Q: What does ωB97M-V//ωB97X-D3(BJ) give for electron-impact cracking of InClBr gas to InBr⁺ + Cl + 2e⁻ (remark: not checked against measurements)?
A: The thermochemical onset at 0 K is 11.15 eV.